cristobalite-type GeO2 in P4_12_12 was studied in HSE06@PBE, where its calculated band-gap energy equals 5.08 eV. Experiment gives GeO2 (rutile, P42/mnm) a band gap of 4.6 eV.
Within HSE06@PBE, the (001) facet of anatase HfO2 (13.2 Å film) is found to have a calculated band-gap energy of 5.39 eV. In the lab, bulk HfO2 (phase not stated) shows a band gap of 5.65 eV (indirect).
Within r²SCAN, the (110) surface of AgPAsI in Pmm2 (8.2 Å film) is found to have a calculated band-gap energy of 0.00 eV.
Within LDA (VWN), Hf2LaNaO6 in I-42m is found to have a calculated band-gap energy of 3.82 eV.